{"formula": "dizinc titanate", "sg": "R-3", "xc": "r2SCAN+rVV10", "m*_DOS,e [m₀]": 0.68, "hole DOS mass [m₀]": 3.61, "minimum CB to CB+1 separation ΔE_min around the CBM [eV]": 0.69, "smallest principal value of the conduction-band effective mass tensor [m₀]": 0.67, "electron effective mass in the heaviest direction [m₀]": 0.73, "splitting between the spin-up and spin-down conduction band minima [eV]": 0.00}
{"formula": "Li2MgSe4Si", "sg": "I-4", "xc": "r2SCAN meta-GGA", "m*_DOS,e [m₀]": 1.56, "hole DOS mass [m₀]": 4.16, "minimum CB to CB+1 separation ΔE_min around the CBM [eV]": 0.04, "smallest principal value of the conduction-band effective mass tensor [m₀]": 0.65, "electron effective mass in the heaviest direction [m₀]": 4.28, "splitting between the spin-up and spin-down conduction band minima [eV]": 0.00}
{"formula": "SrO", "sg": "P63/mmc", "xc": "a calculation of effective masses (r2SCAN on HSE06's structure, without spin-orbit coupling)", "m*_DOS,e [m₀]": 1.72, "hole DOS mass [m₀]": 1.42, "avg. m_h* [m₀]": 0.99, "minimum CB to CB+1 separation ΔE_min around the CBM [eV]": 2.43, "smallest principal value of the conduction-band effective mass tensor [m₀]": 0.59, "electron effective mass in the heaviest direction [m₀]": 0.87, "experiment": "SrO (Fm-3m): electron mass 0.77 m_e (polaron, Hall mobility)"}
{"formula": "Be2S3Zn", "sg": "Cmc21", "xc": "r2SCAN meta-GGA", "m*_DOS,e [m₀]": 1.11, "hole DOS mass [m₀]": 1.53, "minimum CB to CB+1 separation ΔE_min around the CBM [eV]": 0.63, "smallest principal value of the conduction-band effective mass tensor [m₀]": 0.38, "electron effective mass in the heaviest direction [m₀]": 1.06, "splitting between the spin-up and spin-down conduction band minima [eV]": 0.00}